Formula & Symmetry & Case & Functional & Curie point from linear-response theory [K] \\
\hline
tetragonal GaFeMnSe$_{4}$ & I$\bar{4}$ & transition: Curie & r2SCAN linear response, Monte Carlo & 447 \\
Mn5Co8Ge3 & Pm-3m & transition: Curie & r2SCAN linear response, Monte Carlo & 941 \\